DFT (r2SCAN) predicts that F on O's site next to a vacancy of O in α-quartz SiO2 (space group P3221) (net spin 0 μB at charge +3 and 1 μB at charge +2, in a metastable form at charge +2) (remark: one charge is never the lowest (negative U); the pair isn't bound at some charges; an unsure charge correction; one vibration describes it poorly; from an extrapolated curve; such barriers missed their lab check, and real ones can be far lower) has a Marcus capture barrier (electron capture at charge +3) of 0.19 eV and a Marcus capture barrier (hole capture at charge +2) of 0.04 eV.

r²SCAN ΔSCF on r²SCAN+rVV10 geometries predicts that a C atom (bonded to O and Co; one of 2 alike) of intact adsorbed dicobalt hexacarbonyl tert-butylacetylene on bare C54-TiSi2(001) (coverage 0.64 per nm²) (remark: not checked against measurements; the thin slab distorts; the surface is metastable, as it has a lower form; partly dissociated, with a bond stretched by over 18%) has a core-level C 1s binding-energy shift (relative to C bonded to O and Co in gaseous CCTBA, a mean over 6 such atoms, after adding the adsorbate-free surface's work function) of -3.30 eV, an initial-state part of the C 1s shift (relative to C bonded to O and Co in gaseous CCTBA, a mean over 6 such atoms, after adding the adsorbate-free surface's work function) of -0.97 eV and a final-state (screening) part of the C 1s shift (relative to C bonded to O and Co in gaseous CCTBA, a mean over 6 such atoms, after adding the adsorbate-free surface's work function) of -2.33 eV.

RPBE//r²SCAN+rVV10 gives the reaction Zn(tfac)* + Cl* + Htfac(g) → Zn(tfac)2* + HCl(g) (tfac = trifluoroacetylacetonate) at a top Zn atom (originally bonded to 4 Cl) on ZnCl2(100) (δ polymorph) (in-plane supercell area: 1.82 nm2) (remark: not checked against measurements; a state may be metastable) a reaction energy of the ligand's uptake of 1.50 eV.

r²SCAN+rVV10 predicts that the band of the symmetric W-C stretch of C bonded to O and W (one mode per cell) at the reacting site before the step W(CO)5* → W(CO)4* + CO* (earlier: W(CO)6 dissociates at its bond to CO) on bare Ru(0001) (1.0 nm² cell) has a mean length of the stretching bonds of 2.028 Å, a Cartesian force constant between the bond's two atoms (along the bond) of 9.0 eV/Å² and a share of the named motion in the band of 66 %.

transition-state theory on rev-vdW-DF2//r²SCAN+rVV10 predicts that the ligand transfer F* + AlCl2(CH3) → Cl* + AlFCl(CH3), which hands Cl to a top Al atom (originally bonded to 2 O and 2 F) on fluorinated α-Al2O3(0001), with 10.2 F per nm² (1.37 nm² cell) (remark: r2SCAN+rVV10 missed its lab check on barriers; a higher saddle may lie on the way; a lower path may exist; the products lie above the transition state; the starting site has a lower form) has a log10 of the rate constant of crossing the barrier in s⁻¹ (from the adsorbed state, 150 °C) of 5.3, a log10 of the rate constant of crossing the barrier in s⁻¹ (from the adsorbed state, 250 °C) of 6.7 and a log10 of the rate constant of crossing the barrier in s⁻¹ (from the adsorbed state, 350 °C) of 7.7.

TASK on r²SCAN geometries gives SnO2:I (P42/mnm, 3.12% of the O sublattice, [I] = 1.7×10²¹ cm⁻³) (neutral-dopant supercell, cell held at the pristine r2SCAN lattice, mirror-only site symmetry, spin-orbit coupling omitted) (remark: not checked against measurements; the host is distorted throughout the cell; another form is close in energy, and other methods may prefer it) a dopant scattering potential for electrons (rms matrix element times cell volume, between states 0.82 Å⁻¹ apart and 1.90 eV from the band edge) of 45 eV Å³.

r²SCAN+rVV10 predicts that a single tungsten adatom on Cu(100) whose surface layer is a quarter Ga (remark: not checked against measurements; the adatom is metastable, as it's lower once it enters or rearranges the surface; functionals disagree on its spin; the added element's arrangement is assumed) has a hopping diffusion barrier in the easiest direction of 0.692 eV and a barrier for exchange with a surface atom of 0.359 eV.

HISS gives a Si dangling bond (backed by two Si and one Ge) with N in place of the Si near the interface of HfO2/SiO2 on Si0.5Ge0.5(001) strained to Si (0.6 Å into the Si0.5Ge0.5 from interface 1, the upper (001) face of Si0.5Ge0.5 against SiO2) (remark: one site in one model; one charge is only metastable; the same calculation in HSE06 missed its lab check) a transition level above valence band of Si0.5Ge0.5 (-1/-2) of 1.08 eV.

r²SCAN+rVV10 predicts that the reaction Si-C + HCl → Si-Cl + H-C of one molecule with one Si-C bond in amorphous SiOCN (hydrogen content 11 at.%, cell composition Si40O40N18C10H14) (product state for one representative 1.88 Å Si–C bond, attacked Si initially coordinated by 2 O and 2 C, leaving C by 2 H and 2 Si at 106°, 107° and 120° to that bond) (remark: the glass is a bond-switching model) has a distance from the attacked Si to the leaving C of 3.44 Å, a distance from the attacked Si to the molecule's Cl of 2.06 Å, a distance from the molecule's Cl to the transferred H of 2.28 Å and a distance from the leaving C to the transferred H of 1.07 Å.

RPBE//rev-vdW-DF2 gives the surface reaction COH* → CO* + H* over ZrSi2(021), Si-terminated, axes c < a < b an activation barrier from the adsorbed reactant of 0.68 eV.

hybrid DFT (HSE06) predicts that Li on Ga's site next to Zn on Ga's site in wurtzite GaN (space group P63mc) (net spin 1 μB at charge -2 and 0 μB at charge -3) (remark: the pair isn't bound at some charges) has a transition level above valence band (-2/-3) of 2.00 eV and a transition level below conduction band (-2/-3) of 1.21 eV.

LAK on r²SCAN geometries predicts that anatase TiO2 (I41/amd) doped with H on 1.56% of the O sites (9.1×10²⁰ cm⁻³) (neutral dopants on a regular lattice, r2SCAN cell of the dopant-free crystal, SOC off) (remark: not checked against measurements) has a number of free electrons per dopant of 1.

HSE06 on r²SCAN geometries predicts that an O atom (bonded to 4 In at 2.14 to 2.41 Å) in amorphous In2O3 (pristine, quenched model 6) (remark: such values missed their lab check; a learned potential made the glass) has a quadrupole coupling C_Q of ¹⁷O of -4.13 MHz.

r²SCAN on r²SCAN+rVV10 geometries predicts that a Cl atom (bonded to 3 Ir of the surface) of reacted MoOCl4 (split into Cl3MoO (on Ir and O) and Cl (on Ir)) on (2×2)-O_fcc/Ir(111) at θ_O = 0.25 (θ = 0.98 nm⁻²) (remark: other products may be lower) has a Bader charge of Cl (ground state) of -0.33 e, a Bader charge of Cl (with the core hole, counting its charge) of 0.03 e and an adsorbate's gain of Bader electrons with the core hole (which overstates the charge transfer) of 0.70.

DFT (r2SCAN) predicts that He at a vacancy trap on the Al sublattice of tetragonal TiAl (space group P4/mmm) (He coordinated by 5 Ti and 7 Al, one Ti atom displaced from its own site onto the Al sublattice) (remark: not checked against measurements; run without spin, though r2SCAN would give the crystal moments) has a binding energy of interstitial He to the vacancy (positive if they attract, without zero-point energy) of 2.16 eV and a binding energy of interstitial He to the vacancy (positive if they attract, with zero-point energy) of 2.21 eV.

rev-vdW-DF2//r²SCAN+rVV10 gives the reaction N(g) → N(surface) on Rh(111) surface carrying 8.0 adsorbed nitrogen atoms per nm², with no termination before adsorption (in-plane supercell area: 0.75 nm2) (remark: r2SCAN+rVV10 missed its lab check; r2SCAN+rVV10's magnetism here may be an artefact) a mean reaction energy (from zero up to this coverage) of -5.16 eV.